crystal & symmetry & system & functional & remark & result & experiment \\
\hline
brucite-type iron dihydroxide & - & transition: Néel & r2SCAN+U+rVV10 fit to orders & - & Néel temperature in the mean-field approximation from a fit to the energies of magnetic configurations 30 K; Weiss constant from a fit to ordered spin states 23 K; spin-wave bandwidth (total-energy mapping method) 6 meV; spin-wave velocity (total-energy mapping) 0.40 km/s & Curie-Weiss temperature 30 K (powder) \\
LaPtCuGe2 & P4/nmm & (112) surface & r2SCAN & - & electron work function 3.95 eV & - \\
rock salt stannous selenide & Fm-3m, #225 & (210) surface & r2SCAN+rVV10 & perhaps lowered by a distortion & surface formation energy 0.34 J/m2 & - \\
monoclinic Ca2ZnSi & P2_1/m, #11 & - & r2SCAN & - & cell volume per atom 24.7 A^3/atom & - \\